Computed values

When In5GaP4Sb2 (Cm, monoclinic) is calculated with DFT-r2SCAN, the smallest first-neighbour distance of gallium is 2.368 angstrom and the maximum first-shell bond length around gallium is 2.636 angstrom.

We ran DFT-r2SCAN on Al2InGa5As7Sb (Pm, monoclinic) and found that its smallest first-neighbour distance of gallium is 2.436 angstrom and its maximum first-shell bond length around gallium is 2.507 angstrom.